Task: estimate the r2SCAN result for the 12 O atoms (those within 4 Å of the defect) at an O vacancy (charge +2; the missing O was bonded to 1 Ga and 2 Zn; nearest metals Zn at 2.6 Å, Zn at 2.8 Å, Zn at 2.9 Å, Ga at 2.9 Å and Ga at 3.5 Å) in amorphous InGaZnO4 (remark: not checked against measurements; a learned potential made the glass; without the cell's charged background, about 0.2 eV higher per unit of positive charge).
Answer: initial-state ⟨E$_B$(defect) − E$_B$(no defect)⟩ for the O 1s level of the same atoms 0.17 eV